## Si₃Ge (P-4m2) doped with boron to 1.9×10²⁰ cm⁻³ (0.521% of the silicon sites), ordered alloy, periodic array of neutral dopants, site beside 4 Si, at the undoped r2SCAN lattice, site symmetry -42m
r²SCAN results
remark: not checked against measurements; another form is close in energy, and other methods may prefer it
change from spin-orbit coupling in the Fermi level's depth in the band (undoped host with as many holes in rigid bands): 0.035 eV

## α-Ga₂O₃ (R-3c) with Ta/(Ta+Ga) = 3.12% (1.3×10²¹ cm⁻³), periodic array of neutral dopants, at the undoped r2SCAN lattice, site symmetry 1
r²SCAN results
remark: not checked against measurements; another form is close in energy, and other methods may prefer it
change from spin-orbit coupling in the Fermi level's depth in the band (undoped host with as many electrons in rigid bands): 0.000 eV